Relaxed structures from a DFT study of the reaction As4(g) → As4* (adsorption of a growth species) on clean InAs(001)-β2(2×4)

They can include metastable forms and reference structures, such as a clean host or a free molecule. Learned potentials proposed many of the starting structures, and made any amorphous part.

A slab (As60H24In44), relaxed in r2SCAN+rVV10 with the first 56 atoms held:
128
Lattice="17.2042 0 0 0 17.2042 0 0 0 25" pbc="T T F"
H 0.987 0 6
H 3.314 0 6
H 7.615 0 6
H 9.589 0 6
H 11.916 0 6
H 16.217 0 6
H 3.314 4.301 6
H 5.288 4.301 6
H 7.615 4.301 6
H 11.916 4.301 6
H 13.89 4.301 6
H 16.217 4.301 6
H 0.987 8.602 6
H 3.314 8.602 6
H 7.615 8.602 6
H 9.589 8.602 6
H 11.916 8.602 6
H 16.217 8.602 6
H 3.314 12.903 6
H 5.288 12.903 6
H 7.615 12.903 6
H 11.916 12.903 6
H 13.89 12.903 6
H 16.217 12.903 6
As 2.15 0 6.994
As 6.452 0 6.994
As 10.753 0 6.994
As 15.054 0 6.994
As 2.15 4.301 6.994
As 6.452 4.301 6.994
As 10.753 4.301 6.994
As 15.054 4.301 6.994
As 2.15 8.602 6.994
As 6.452 8.602 6.994
As 10.753 8.602 6.994
As 15.054 8.602 6.994
As 2.15 12.903 6.994
As 6.452 12.903 6.994
As 10.753 12.903 6.994
As 15.054 12.903 6.994
In 2.15 2.15 8.514
In 6.452 2.15 8.514
In 10.753 2.15 8.514
In 15.054 2.15 8.514
In 2.15 6.452 8.514
In 6.452 6.452 8.514
In 10.753 6.452 8.514
In 15.054 6.452 8.514
In 2.15 10.753 8.514
In 6.452 10.753 8.514
In 10.753 10.753 8.514
In 15.054 10.753 8.514
In 2.15 15.054 8.514
In 6.452 15.054 8.514
In 10.753 15.054 8.514
In 15.054 15.054 8.514
As 12.896 10.795 9.945
As 12.9 2.124 9.972
As 0.05 2.235 9.966
As 4.325 2.187 10.027
As 8.624 2.283 10.027
As 8.618 6.335 10.013
As 4.323 6.427 10.035
As 0.043 10.845 9.991
As 4.323 10.773 10.034
As 8.622 10.842 10.022
As 4.326 15.027 10.029
As 8.622 14.958 10.023
As 12.973 6.404 10.134
As 17.189 6.356 10.137
As 17.197 14.999 10.122
As 12.969 15.064 10.121
In 8.706 0.02 11.346
In 8.69 8.576 11.361
In 13.152 8.7 11.444
In 17.162 8.663 11.442
In 4.397 0.006 11.461
In 13.317 0.078 11.548
In 16.994 0.098 11.471
In 4.402 8.598 11.484
In 4.462 4.304 11.645
In 13.121 12.838 11.615
In 4.456 12.902 11.632
In 13.086 4.144 11.684
In 17.151 4.178 11.738
In 8.709 4.327 11.741
In 17.179 12.84 11.72
In 8.68 12.9 11.691
As 2.108 0.01 12.839
As 6.58 0.011 12.844
As 10.951 0.009 12.792
As 10.893 8.549 12.805
As 2.143 8.599 12.926
As 6.581 8.605 12.868
As 15.156 9.647 12.994
As 15.128 3.317 13.249
As 2.274 4.296 13.22
As 2.28 12.903 13.223
As 10.879 12.904 13.22
As 15.184 0.813 13.261
As 6.556 4.317 13.339
As 10.872 4.362 13.274
As 15.113 12.116 13.268
As 6.551 12.905 13.327
As 14.682 6.246 14.234
In 2.917 1.983 14.342
In 10.25 2.017 14.303
In 10.219 10.573 14.304
In 2.914 15.232 14.326
In 10.206 15.23 14.304
In 2.949 6.577 14.379
In 2.946 10.615 14.378
In 6.583 1.919 14.65
In 6.573 15.305 14.644
In 6.675 6.706 14.682
In 10.772 6.718 14.74
In 6.604 10.515 14.67
As 13.79 8.463 14.775
As 13.056 5.737 15.97
As 4.492 1.24 16.248
As 8.683 1.253 16.228
As 4.483 15.962 16.243
As 8.665 15.975 16.241
As 4.534 7.352 16.256
As 8.718 7.383 16.283
As 4.516 9.839 16.271
As 8.699 9.863 16.272
As 14.984 7.166 16.473

A slab (As60H24In44), relaxed in r2SCAN+rVV10 with the first 56 atoms held:
128
Lattice="17.2042 0 0 0 17.2042 0 0 0 25" pbc="T T F"
H 0.987 0 6
H 3.314 0 6
H 7.615 0 6
H 9.589 0 6
H 11.916 0 6
H 16.217 0 6
H 3.314 4.301 6
H 5.288 4.301 6
H 7.615 4.301 6
H 11.916 4.301 6
H 13.89 4.301 6
H 16.217 4.301 6
H 0.987 8.602 6
H 3.314 8.602 6
H 7.615 8.602 6
H 9.589 8.602 6
H 11.916 8.602 6
H 16.217 8.602 6
H 3.314 12.903 6
H 5.288 12.903 6
H 7.615 12.903 6
H 11.916 12.903 6
H 13.89 12.903 6
H 16.217 12.903 6
As 2.15 0 6.994
As 6.452 0 6.994
As 10.753 0 6.994
As 15.054 0 6.994
As 2.15 4.301 6.994
As 6.452 4.301 6.994
As 10.753 4.301 6.994
As 15.054 4.301 6.994
As 2.15 8.602 6.994
As 6.452 8.602 6.994
As 10.753 8.602 6.994
As 15.054 8.602 6.994
As 2.15 12.903 6.994
As 6.452 12.903 6.994
As 10.753 12.903 6.994
As 15.054 12.903 6.994
In 2.15 2.15 8.514
In 6.452 2.15 8.514
In 10.753 2.15 8.514
In 15.054 2.15 8.514
In 2.15 6.452 8.514
In 6.452 6.452 8.514
In 10.753 6.452 8.514
In 15.054 6.452 8.514
In 2.15 10.753 8.514
In 6.452 10.753 8.514
In 10.753 10.753 8.514
In 15.054 10.753 8.514
In 2.15 15.054 8.514
In 6.452 15.054 8.514
In 10.753 15.054 8.514
In 15.054 15.054 8.514
As 12.897 2.091 9.966
As 4.325 2.179 10.027
As 0.048 2.257 9.967
As 8.62 2.255 10.019
As 8.618 6.34 10.017
As 4.325 6.424 10.031
As 12.899 10.711 9.969
As 4.325 10.777 10.028
As 0.049 10.855 9.967
As 8.618 10.857 10.014
As 8.622 14.947 10.023
As 4.327 15.021 10.03
As 12.97 6.443 10.139
As 17.192 6.42 10.13
As 12.97 15.046 10.135
As 17.194 15.021 10.128
In 8.686 8.597 11.344
In 8.699 0 11.354
In 4.386 -0.001 11.461
In 16.984 0.126 11.476
In 4.384 8.602 11.472
In 16.989 8.727 11.479
In 13.328 0.066 11.568
In 13.124 4.163 11.584
In 4.434 4.3 11.635
In 13.305 8.679 11.569
In 13.158 12.784 11.597
In 4.442 12.897 11.636
In 17.153 4.238 11.697
In 8.66 4.3 11.707
In 17.144 12.836 11.697
In 8.679 12.896 11.704
As 2.098 0.008 12.841
As 10.921 8.609 12.762
As 6.57 17.2 12.848
As 10.945 17.194 12.8
As 2.096 8.609 12.857
As 6.573 8.598 12.854
As 15.114 3.414 13.219
As 2.255 4.301 13.215
As 10.861 4.279 13.2
As 15.17 9.542 13.247
As 15.121 12.044 13.249
As 2.259 12.898 13.207
As 10.885 12.887 13.221
As 15.179 0.907 13.269
As 6.53 4.297 13.33
As 6.544 12.893 13.33
In 2.902 1.986 14.336
In 10.207 1.975 14.319
In 2.915 6.616 14.328
In 2.917 10.592 14.339
In 10.209 10.57 14.322
In 2.901 15.216 14.316
In 10.197 15.204 14.31
In 10.433 6.634 14.406
In 6.558 15.29 14.649
In 6.561 1.902 14.653
In 6.595 6.689 14.658
In 6.587 10.497 14.665
As 13.601 5.936 14.845
As 14.988 7.547 16.001
As 4.471 1.234 16.247
As 8.654 1.232 16.25
As 8.686 7.318 16.238
As 4.486 7.357 16.24
As 4.464 15.955 16.238
As 8.651 15.953 16.247
As 4.487 9.841 16.251
As 8.682 9.801 16.266
As 12.6 7.634 16.403
As 13.855 5.734 17.241

A slab (As60H24In44), relaxed in r2SCAN+rVV10 with the first 56 atoms held:
128
Lattice="17.2042 0 0 0 17.2042 0 0 0 25" pbc="T T F"
H 0.987 0 6
H 3.314 0 6
H 7.615 0 6
H 9.589 0 6
H 11.916 0 6
H 16.217 0 6
H 3.314 4.301 6
H 5.288 4.301 6
H 7.615 4.301 6
H 11.916 4.301 6
H 13.89 4.301 6
H 16.217 4.301 6
H 0.987 8.602 6
H 3.314 8.602 6
H 7.615 8.602 6
H 9.589 8.602 6
H 11.916 8.602 6
H 16.217 8.602 6
H 3.314 12.903 6
H 5.288 12.903 6
H 7.615 12.903 6
H 11.916 12.903 6
H 13.89 12.903 6
H 16.217 12.903 6
As 2.15 0 6.994
As 6.452 0 6.994
As 10.753 0 6.994
As 15.054 0 6.994
As 2.15 4.301 6.994
As 6.452 4.301 6.994
As 10.753 4.301 6.994
As 15.054 4.301 6.994
As 2.15 8.602 6.994
As 6.452 8.602 6.994
As 10.753 8.602 6.994
As 15.054 8.602 6.994
As 2.15 12.903 6.994
As 6.452 12.903 6.994
As 10.753 12.903 6.994
As 15.054 12.903 6.994
In 2.15 2.15 8.514
In 6.452 2.15 8.514
In 10.753 2.15 8.514
In 15.054 2.15 8.514
In 2.15 6.452 8.514
In 6.452 6.452 8.514
In 10.753 6.452 8.514
In 15.054 6.452 8.514
In 2.15 10.753 8.514
In 6.452 10.753 8.514
In 10.753 10.753 8.514
In 15.054 10.753 8.514
In 2.15 15.054 8.514
In 6.452 15.054 8.514
In 10.753 15.054 8.514
In 15.054 15.054 8.514
As 12.896 2.111 9.971
As 4.324 2.177 10.026
As 8.619 2.244 10.018
As 0.048 2.264 9.966
As 8.618 6.337 10.018
As 4.325 6.423 10.029
As 12.895 10.716 9.971
As 4.326 10.78 10.026
As 8.62 10.845 10.021
As 0.05 10.872 9.96
As 8.622 14.936 10.025
As 4.326 15.022 10.029
As 12.971 6.449 10.143
As 17.193 6.414 10.127
As 17.194 15.03 10.126
As 12.969 15.052 10.134
In 8.691 8.587 11.358
In 8.698 17.193 11.355
In 4.383 -0.001 11.461
In 16.979 0.135 11.475
In 4.386 8.603 11.465
In 17.001 8.733 11.453
In 13.326 0.078 11.562
In 13.143 4.179 11.607
In 4.43 4.299 11.632
In 13.31 8.687 11.571
In 13.158 12.791 11.596
In 4.442 12.899 11.635
In 17.133 4.235 11.707
In 8.659 4.29 11.701
In 8.681 12.885 11.71
In 17.15 12.85 11.694
As 2.095 0.01 12.841
As 2.097 8.612 12.843
As 10.927 8.564 12.794
As 6.568 17.199 12.848
As 10.945 17.177 12.799
As 6.567 8.599 12.854
As 2.25 4.3 13.208
As 10.857 4.26 13.199
As 15.197 9.558 13.227
As 15.129 12.053 13.241
As 2.26 12.903 13.206
As 10.889 12.865 13.228
As 15.174 0.917 13.265
As 15.111 3.421 13.257
As 6.527 4.294 13.326
As 6.541 12.891 13.331
In 2.899 1.989 14.335
In 10.202 1.957 14.317
In 2.898 6.616 14.316
In 10.221 10.543 14.338
In 2.901 10.592 14.336
In 2.899 15.221 14.318
In 10.197 15.188 14.313
In 10.318 6.575 14.398
In 6.553 15.288 14.649
In 6.56 1.901 14.653
In 6.549 6.687 14.653
In 6.567 10.498 14.668
As 13.53 6.544 14.948
As 13.277 8.751 15.901
As 4.469 1.241 16.247
As 8.635 7.328 16.246
As 4.452 7.352 16.241
As 8.648 15.943 16.246
As 4.462 15.963 16.239
As 8.651 1.221 16.251
As 4.465 9.836 16.25
As 8.656 9.812 16.265
As 12.223 6.848 17.033
As 14.652 7.093 17.021

A slab (As60H24In44), relaxed in r2SCAN+rVV10 with the first 56 atoms held:
128
Lattice="17.2042 0 0 0 17.2042 0 0 0 25" pbc="T T F"
H 0.987 0 6
H 3.314 0 6
H 7.615 0 6
H 9.589 0 6
H 11.916 0 6
H 16.217 0 6
H 3.314 4.301 6
H 5.288 4.301 6
H 7.615 4.301 6
H 11.916 4.301 6
H 13.89 4.301 6
H 16.217 4.301 6
H 0.987 8.602 6
H 3.314 8.602 6
H 7.615 8.602 6
H 9.589 8.602 6
H 11.916 8.602 6
H 16.217 8.602 6
H 3.314 12.903 6
H 5.288 12.903 6
H 7.615 12.903 6
H 11.916 12.903 6
H 13.89 12.903 6
H 16.217 12.903 6
As 2.15 0 6.994
As 6.452 0 6.994
As 10.753 0 6.994
As 15.054 0 6.994
As 2.15 4.301 6.994
As 6.452 4.301 6.994
As 10.753 4.301 6.994
As 15.054 4.301 6.994
As 2.15 8.602 6.994
As 6.452 8.602 6.994
As 10.753 8.602 6.994
As 15.054 8.602 6.994
As 2.15 12.903 6.994
As 6.452 12.903 6.994
As 10.753 12.903 6.994
As 15.054 12.903 6.994
In 2.15 2.15 8.514
In 6.452 2.15 8.514
In 10.753 2.15 8.514
In 15.054 2.15 8.514
In 2.15 6.452 8.514
In 6.452 6.452 8.514
In 10.753 6.452 8.514
In 15.054 6.452 8.514
In 2.15 10.753 8.514
In 6.452 10.753 8.514
In 10.753 10.753 8.514
In 15.054 10.753 8.514
In 2.15 15.054 8.514
In 6.452 15.054 8.514
In 10.753 15.054 8.514
In 15.054 15.054 8.514
As 12.895 2.112 9.971
As 4.325 2.18 10.026
As 0.049 2.257 9.965
As 8.62 2.253 10.02
As 8.621 6.346 10.024
As 4.326 6.422 10.03
As 12.895 10.709 9.971
As 4.326 10.779 10.027
As 0.049 10.855 9.965
As 8.62 10.855 10.02
As 8.621 14.949 10.023
As 4.326 15.024 10.029
As 12.975 6.443 10.148
As 17.188 6.413 10.138
As 12.962 15.048 10.122
As 17.198 15.017 10.114
In 8.697 0 11.36
In 8.694 8.601 11.359
In 4.383 0.001 11.462
In 13.317 0.065 11.546
In 16.987 0.115 11.456
In 4.381 8.601 11.465
In 16.973 8.729 11.481
In 13.166 4.174 11.614
In 4.432 4.3 11.637
In 13.332 8.68 11.57
In 13.152 12.794 11.584
In 4.436 12.9 11.633
In 17.131 4.225 11.712
In 8.671 4.297 11.706
In 17.149 12.844 11.685
In 8.673 12.899 11.705
As 2.094 0.01 12.838
As 2.092 8.612 12.842
As 10.943 8.604 12.795
As 6.567 17.202 12.849
As 10.944 17.202 12.802
As 6.567 8.598 12.854
As 15.177 0.851 13.243
As 2.251 4.298 13.21
As 10.877 4.283 13.217
As 15.12 12.086 13.23
As 2.254 12.901 13.204
As 10.882 12.892 13.217
As 15.121 3.346 13.251
As 6.534 4.297 13.329
As 15.175 9.593 13.252
As 6.536 12.897 13.327
In 2.893 1.987 14.336
In 10.197 1.977 14.328
In 2.867 6.619 14.336
In 10.245 6.611 14.33
In 2.897 10.591 14.336
In 10.199 10.582 14.324
In 2.895 15.22 14.314
In 10.193 15.21 14.31
In 6.554 1.903 14.657
In 6.559 6.689 14.657
In 6.558 10.504 14.659
In 6.552 15.292 14.651
As 13.87 6.498 14.764
As 16.3 6.478 14.859
As 4.463 1.236 16.248
As 8.662 7.347 16.25
As 4.457 7.356 16.243
As 4.464 9.839 16.25
As 4.457 15.958 16.238
As 8.646 15.95 16.248
As 8.644 1.229 16.257
As 8.653 9.83 16.257
As 15.007 5.271 16.521
As 15.031 7.722 16.51

A slab (As60H24In44), relaxed in r2SCAN+rVV10 with the first 56 atoms held:
128
Lattice="17.2042 0 0 0 17.2042 0 0 0 25" pbc="T T F"
H 0.987 0 6
H 3.314 0 6
H 7.615 0 6
H 9.589 0 6
H 11.916 0 6
H 16.217 0 6
H 3.314 4.301 6
H 5.288 4.301 6
H 7.615 4.301 6
H 11.916 4.301 6
H 13.89 4.301 6
H 16.217 4.301 6
H 0.987 8.602 6
H 3.314 8.602 6
H 7.615 8.602 6
H 9.589 8.602 6
H 11.916 8.602 6
H 16.217 8.602 6
H 3.314 12.903 6
H 5.288 12.903 6
H 7.615 12.903 6
H 11.916 12.903 6
H 13.89 12.903 6
H 16.217 12.903 6
As 2.15 0 6.994
As 6.452 0 6.994
As 10.753 0 6.994
As 15.054 0 6.994
As 2.15 4.301 6.994
As 6.452 4.301 6.994
As 10.753 4.301 6.994
As 15.054 4.301 6.994
As 2.15 8.602 6.994
As 6.452 8.602 6.994
As 10.753 8.602 6.994
As 15.054 8.602 6.994
As 2.15 12.903 6.994
As 6.452 12.903 6.994
As 10.753 12.903 6.994
As 15.054 12.903 6.994
In 2.15 2.15 8.514
In 6.452 2.15 8.514
In 10.753 2.15 8.514
In 15.054 2.15 8.514
In 2.15 6.452 8.514
In 6.452 6.452 8.514
In 10.753 6.452 8.514
In 15.054 6.452 8.514
In 2.15 10.753 8.514
In 6.452 10.753 8.514
In 10.753 10.753 8.514
In 15.054 10.753 8.514
In 2.15 15.054 8.514
In 6.452 15.054 8.514
In 10.753 15.054 8.514
In 15.054 15.054 8.514
As 12.896 2.11 9.972
As 4.326 2.178 10.026
As 0.049 2.252 9.965
As 8.622 2.259 10.024
As 8.617 6.338 10.015
As 4.325 6.424 10.029
As 12.897 10.715 9.972
As 4.325 10.778 10.028
As 0.049 10.861 9.963
As 8.616 10.871 10.011
As 8.623 14.945 10.028
As 4.326 15.023 10.029
As 12.971 6.436 10.137
As 17.192 6.404 10.125
As 12.971 15.045 10.14
As 17.192 15.016 10.13
In 8.664 8.606 11.322
In 8.701 0.001 11.356
In 4.385 0 11.462
In 16.979 0.124 11.474
In 4.379 8.601 11.469
In 16.995 8.719 11.45
In 13.327 0.075 11.561
In 13.157 4.176 11.61
In 4.441 4.3 11.632
In 13.299 8.67 11.556
In 13.152 12.783 11.61
In 4.439 12.899 11.634
In 17.139 4.224 11.703
In 8.685 4.304 11.715
In 17.14 12.832 11.704
In 8.684 12.897 11.719
As 10.895 8.605 12.733
As 2.097 0.007 12.84
As 6.571 -0.001 12.848
As 10.947 0.001 12.804
As 2.09 8.609 12.846
As 6.565 8.599 12.852
As 2.257 4.297 13.203
As 10.887 4.303 13.232
As 15.18 9.509 13.224
As 2.257 12.9 13.207
As 10.886 12.878 13.238
As 15.177 0.914 13.263
As 15.121 3.418 13.258
As 6.539 4.3 13.328
As 15.12 12.011 13.253
As 6.537 12.897 13.331
In 2.9 1.987 14.332
In 10.206 1.986 14.328
In 2.899 6.612 14.317
In 10.265 6.648 14.34
In 2.897 10.59 14.337
In 2.9 15.22 14.319
In 10.204 15.209 14.311
In 10.269 10.542 14.365
In 6.561 1.906 14.653
In 6.569 6.691 14.659
In 6.558 10.502 14.662
In 6.556 15.294 14.65
As 12.854 7.465 16.019
As 4.47 1.248 16.247
As 4.461 7.346 16.238
As 4.459 9.829 16.247
As 4.463 15.97 16.237
As 8.652 15.954 16.245
As 8.65 1.232 16.253
As 8.656 7.353 16.256
As 8.64 9.833 16.259
As 12.659 9.871 16.346
As 14.807 8.788 16.538
As 13.034 8.403 18.239

A slab (As60H24In44), relaxed in r2SCAN+rVV10 with the first 56 atoms held:
128
Lattice="17.2042 0 0 0 17.2042 0 0 0 25" pbc="T T F"
H 0.987 0 6
H 3.314 0 6
H 7.615 0 6
H 9.589 0 6
H 11.916 0 6
H 16.217 0 6
H 3.314 4.301 6
H 5.288 4.301 6
H 7.615 4.301 6
H 11.916 4.301 6
H 13.89 4.301 6
H 16.217 4.301 6
H 0.987 8.602 6
H 3.314 8.602 6
H 7.615 8.602 6
H 9.589 8.602 6
H 11.916 8.602 6
H 16.217 8.602 6
H 3.314 12.903 6
H 5.288 12.903 6
H 7.615 12.903 6
H 11.916 12.903 6
H 13.89 12.903 6
H 16.217 12.903 6
As 2.15 0 6.994
As 6.452 0 6.994
As 10.753 0 6.994
As 15.054 0 6.994
As 2.15 4.301 6.994
As 6.452 4.301 6.994
As 10.753 4.301 6.994
As 15.054 4.301 6.994
As 2.15 8.602 6.994
As 6.452 8.602 6.994
As 10.753 8.602 6.994
As 15.054 8.602 6.994
As 2.15 12.903 6.994
As 6.452 12.903 6.994
As 10.753 12.903 6.994
As 15.054 12.903 6.994
In 2.15 2.15 8.514
In 6.452 2.15 8.514
In 10.753 2.15 8.514
In 15.054 2.15 8.514
In 2.15 6.452 8.514
In 6.452 6.452 8.514
In 10.753 6.452 8.514
In 15.054 6.452 8.514
In 2.15 10.753 8.514
In 6.452 10.753 8.514
In 10.753 10.753 8.514
In 15.054 10.753 8.514
In 2.15 15.054 8.514
In 6.452 15.054 8.514
In 10.753 15.054 8.514
In 15.054 15.054 8.514
As 12.896 2.112 9.97
As 4.325 2.176 10.026
As 0.049 2.251 9.964
As 8.621 2.259 10.02
As 4.326 6.419 10.029
As 8.623 6.361 10.028
As 12.896 10.709 9.974
As 4.325 10.778 10.027
As 0.049 10.857 9.963
As 8.619 10.855 10.017
As 8.619 14.948 10.022
As 4.325 15.021 10.029
As 12.97 6.444 10.139
As 17.193 6.405 10.126
As 12.971 15.048 10.136
As 17.192 15.018 10.128
In 8.697 0.001 11.352
In 8.705 8.615 11.377
In 16.98 0.124 11.475
In 4.39 8.599 11.463
In 16.995 8.719 11.455
In 4.384 17.201 11.461
In 13.325 0.076 11.557
In 13.158 4.18 11.604
In 4.437 4.295 11.633
In 13.301 8.673 11.571
In 13.132 12.785 11.604
In 4.437 12.898 11.634
In 17.138 4.223 11.702
In 8.675 4.307 11.704
In 17.15 12.834 11.696
In 8.664 12.894 11.701
As 2.096 0.005 12.841
As 10.945 0.009 12.795
As 2.097 8.603 12.835
As 10.938 8.624 12.827
As 6.57 17.199 12.848
As 6.568 8.597 12.856
As 2.254 4.292 13.205
As 10.879 4.299 13.224
As 15.189 9.511 13.238
As 15.119 12.018 13.234
As 2.253 12.898 13.207
As 10.861 12.885 13.197
As 15.174 0.912 13.26
As 15.119 3.413 13.254
As 6.536 4.294 13.328
As 6.531 12.889 13.329
In 2.901 1.983 14.335
In 10.195 1.985 14.324
In 2.894 6.609 14.316
In 10.188 6.619 14.319
In 2.886 10.583 14.334
In 2.901 15.216 14.316
In 10.214 15.208 14.291
In 10.349 10.59 14.475
In 6.561 15.284 14.644
In 6.56 1.898 14.655
In 6.55 6.687 14.658
In 6.548 10.495 14.67
As 13.005 9.881 15.962
As 4.469 1.232 16.248
As 4.447 7.353 16.241
As 4.44 9.837 16.25
As 8.664 15.938 16.233
As 4.468 15.954 16.235
As 8.652 1.217 16.253
As 8.639 7.351 16.26
As 8.607 9.834 16.27
As 14.351 11.715 16.731
As 11.945 11.979 16.792
As 12.96 10.439 18.335

A slab (As60H24In44), relaxed in r2SCAN+rVV10 with the first 56 atoms held:
128
Lattice="17.2042 0 0 0 17.2042 0 0 0 25" pbc="T T F"
H 0.987 0 6
H 3.314 0 6
H 7.615 0 6
H 9.589 0 6
H 11.916 0 6
H 16.217 0 6
H 3.314 4.301 6
H 5.288 4.301 6
H 7.615 4.301 6
H 11.916 4.301 6
H 13.89 4.301 6
H 16.217 4.301 6
H 0.987 8.602 6
H 3.314 8.602 6
H 7.615 8.602 6
H 9.589 8.602 6
H 11.916 8.602 6
H 16.217 8.602 6
H 3.314 12.903 6
H 5.288 12.903 6
H 7.615 12.903 6
H 11.916 12.903 6
H 13.89 12.903 6
H 16.217 12.903 6
As 2.15 0 6.994
As 6.452 0 6.994
As 10.753 0 6.994
As 15.054 0 6.994
As 2.15 4.301 6.994
As 6.452 4.301 6.994
As 10.753 4.301 6.994
As 15.054 4.301 6.994
As 2.15 8.602 6.994
As 6.452 8.602 6.994
As 10.753 8.602 6.994
As 15.054 8.602 6.994
As 2.15 12.903 6.994
As 6.452 12.903 6.994
As 10.753 12.903 6.994
As 15.054 12.903 6.994
In 2.15 2.15 8.514
In 6.452 2.15 8.514
In 10.753 2.15 8.514
In 15.054 2.15 8.514
In 2.15 6.452 8.514
In 6.452 6.452 8.514
In 10.753 6.452 8.514
In 15.054 6.452 8.514
In 2.15 10.753 8.514
In 6.452 10.753 8.514
In 10.753 10.753 8.514
In 15.054 10.753 8.514
In 2.15 15.054 8.514
In 6.452 15.054 8.514
In 10.753 15.054 8.514
In 15.054 15.054 8.514
As 12.896 2.112 9.972
As 0.048 2.248 9.964
As 4.325 2.175 10.025
As 8.622 2.263 10.024
As 4.325 6.418 10.025
As 8.621 6.359 10.027
As 12.895 10.712 9.974
As 4.325 10.779 10.025
As 0.05 10.862 9.958
As 8.619 10.865 10.018
As 8.622 14.946 10.028
As 4.325 15.025 10.027
As 12.968 6.442 10.14
As 17.194 6.391 10.119
As 12.97 15.043 10.141
As 17.191 15.017 10.128
In 8.698 0.003 11.354
In 8.694 8.619 11.364
In 17.016 8.708 11.427
In 4.384 -0.002 11.463
In 16.977 0.122 11.475
In 4.385 8.598 11.457
In 13.323 0.075 11.559
In 13.157 4.179 11.608
In 4.436 4.295 11.631
In 13.291 8.672 11.569
In 13.144 12.78 11.614
In 4.437 12.901 11.63
In 17.137 4.215 11.705
In 8.68 4.312 11.711
In 17.147 12.834 11.696
In 8.682 12.895 11.719
As 2.095 0.006 12.839
As 10.944 0.015 12.802
As 2.096 8.601 12.83
As 6.561 8.592 12.849
As 10.917 8.643 12.817
As 6.569 17.202 12.848
As 2.254 4.29 13.203
As 10.884 4.312 13.234
As 15.21 9.498 13.206
As 15.13 12.007 13.24
As 2.253 12.901 13.201
As 10.876 12.89 13.242
As 15.173 0.909 13.263
As 15.118 3.411 13.258
As 6.533 4.297 13.325
As 6.531 12.899 13.326
In 2.898 1.983 14.336
In 10.197 1.995 14.328
In 2.888 6.608 14.314
In 10.22 6.644 14.338
In 2.869 10.586 14.33
In 2.897 15.218 14.317
In 10.207 15.222 14.308
In 10.306 10.593 14.48
In 6.512 10.503 14.644
In 6.554 1.903 14.654
In 6.542 6.686 14.657
In 6.556 15.292 14.65
As 13.136 10.058 15.54
As 4.465 1.234 16.249
As 4.438 7.356 16.239
As 4.423 9.839 16.246
As 4.461 15.955 16.238
As 8.652 15.956 16.243
As 8.645 1.235 16.254
As 8.623 7.35 16.259
As 8.558 9.832 16.262
As 12.66 8.066 16.845
As 11.755 10.165 17.632
As 14.16 9.788 17.715

A slab (As60H24In44), relaxed in r2SCAN+rVV10 with the first 56 atoms held:
128
Lattice="17.2042 0 0 0 17.2042 0 0 0 25" pbc="T T F"
H 0.987 0 6
H 3.314 0 6
H 7.615 0 6
H 9.589 0 6
H 11.916 0 6
H 16.217 0 6
H 3.314 4.301 6
H 5.288 4.301 6
H 7.615 4.301 6
H 11.916 4.301 6
H 13.89 4.301 6
H 16.217 4.301 6
H 0.987 8.602 6
H 3.314 8.602 6
H 7.615 8.602 6
H 9.589 8.602 6
H 11.916 8.602 6
H 16.217 8.602 6
H 3.314 12.903 6
H 5.288 12.903 6
H 7.615 12.903 6
H 11.916 12.903 6
H 13.89 12.903 6
H 16.217 12.903 6
As 2.15 0 6.994
As 6.452 0 6.994
As 10.753 0 6.994
As 15.054 0 6.994
As 2.15 4.301 6.994
As 6.452 4.301 6.994
As 10.753 4.301 6.994
As 15.054 4.301 6.994
As 2.15 8.602 6.994
As 6.452 8.602 6.994
As 10.753 8.602 6.994
As 15.054 8.602 6.994
As 2.15 12.903 6.994
As 6.452 12.903 6.994
As 10.753 12.903 6.994
As 15.054 12.903 6.994
In 2.15 2.15 8.514
In 6.452 2.15 8.514
In 10.753 2.15 8.514
In 15.054 2.15 8.514
In 2.15 6.452 8.514
In 6.452 6.452 8.514
In 10.753 6.452 8.514
In 15.054 6.452 8.514
In 2.15 10.753 8.514
In 6.452 10.753 8.514
In 10.753 10.753 8.514
In 15.054 10.753 8.514
In 2.15 15.054 8.514
In 6.452 15.054 8.514
In 10.753 15.054 8.514
In 15.054 15.054 8.514
As 12.897 2.102 9.971
As 0.049 2.247 9.962
As 4.325 2.182 10.026
As 8.617 2.241 10.014
As 4.325 6.422 10.028
As 8.617 6.363 10.016
As 12.896 10.709 9.973
As 4.326 10.784 10.025
As 8.624 10.846 10.029
As 0.048 10.857 9.964
As 4.326 15.025 10.028
As 8.625 14.961 10.033
As 12.972 6.448 10.138
As 17.193 6.421 10.124
As 12.97 15.042 10.14
As 17.192 15.013 10.128
In 8.721 0.008 11.387
In 8.717 8.597 11.388
In 4.392 0.002 11.459
In 16.986 0.119 11.471
In 4.389 8.604 11.458
In 16.979 8.729 11.473
In 13.318 0.067 11.565
In 13.14 4.179 11.594
In 4.428 4.301 11.637
In 13.315 8.678 11.572
In 13.159 12.777 11.605
In 4.438 12.903 11.635
In 17.163 4.233 11.68
In 8.619 4.301 11.668
In 17.135 12.829 11.701
In 8.679 12.901 11.703
As 2.101 0.007 12.835
As 10.963 0.026 12.844
As 2.098 8.615 12.832
As 10.958 8.578 12.845
As 6.572 0.004 12.853
As 6.568 8.603 12.853
As 10.821 4.296 13.127
As 15.135 3.412 13.215
As 2.25 4.3 13.211
As 2.253 12.902 13.203
As 10.88 12.893 13.228
As 15.18 0.91 13.254
As 6.52 4.301 13.332
As 15.177 9.509 13.264
As 15.12 12.012 13.256
As 6.537 12.903 13.326
In 2.894 1.985 14.333
In 2.889 6.624 14.316
In 2.894 10.593 14.332
In 10.197 10.579 14.336
In 2.897 15.218 14.316
In 10.2 15.218 14.32
In 10.262 2.032 14.386
In 10.267 6.569 14.39
In 6.555 1.905 14.662
In 6.546 6.697 14.657
In 6.551 10.51 14.658
In 6.555 15.296 14.652
As 13.083 3.239 15.935
As 12.914 5.635 16.048
As 4.457 1.236 16.248
As 4.444 7.362 16.24
As 4.456 9.845 16.249
As 4.457 15.958 16.239
As 8.64 1.243 16.258
As 8.627 7.35 16.253
As 8.636 9.833 16.259
As 8.646 15.963 16.252
As 11.188 4.275 17.124
As 13.401 4.375 18.081
